Compound  Space group  Case  Method  Remark  Triply degenerate eigenvalue of the elastic dipole tensor (> 0 for dilatation of the crystal) [eV]
B2 RuAl  Pm-3m  Mo on Al's site  RPBE  not checked against measurements  3.4
copper (Cu)  -  substitutional Ag dopant  RPBE  the same calculation in PBEsol missed its lab check  5.1